Simulation summary

Formula  Symmetry  System  Functional  Average outward displacement of the defect's nearest neighbors [Å]  Greatest distance moved by any host atom [Å]
triclinic ordered Hf0.25Zr0.75O2  #1  neutral Hf_Zr defect (site 3 of 3), 36-atom supercell  GGA-PBE  -0.009  0.016
hexagonal BiTeCl  #186  neutral V_Cl defect, +1.6% biaxial strain in the (0001) plane of the ordered structure, 24-atom supercell  PBE+D3(BJ)  -0.134  0.237
trigonal Hg6S3Se2Te  #156  neutral V_Hg defect (site 5 of 6), 36-atom supercell  GGA-PBE  -0.021  0.213
wurtzite AlN  -  neutral V_Al defect, 36-atom supercell at +1% (0001) epitaxial strain  GGA-PBEsol  0.201  0.206
trigonal ordered Al0.5Ga0.5N  #156  neutral N_Al defect, 36-atom supercell  DFT-LDA  0.071  0.191
monoclinic ordered Ge0.4Sn0.6  #12  neutral Ge_Sn defect (next to 3 Ge and 1 Sn), 30-atom supercell  r2SCAN meta-GGA  -0.134  0.156
CuAl7  R-3m  neutral Cu vacancy, 32-atom cell  GGA-PBE  -0.033  0.066
rhombohedral ordered Cd0.5Zn0.5S  #160  neutral V_Cd defect, 28-atom supercell  GGA-PBE  -0.157  0.237
orthorhombic ordered Si0.5Ge0.5  #51  neutral V_Ge defect, 32-atom supercell  GGA-PBE  -0.289  0.441
monoclinic Ge6Si  #12  neutral V_Ge defect (site 6 of 6), 56-atom supercell  GGA-PBE  -0.291  0.325
orthorhombic PdZnAl6  #47  neutral Pd_Al defect (site 3 of 3), 32-atom supercell  GGA-PBEsol  -0.027  0.065
orthorhombic ordered ZnS0.5Se0.5  #21  neutral V_Se defect, 32-atom supercell under +0.75% (110) biaxial strain ({100} of the parent cubic lattice)  GGA-PBE  -0.122  0.702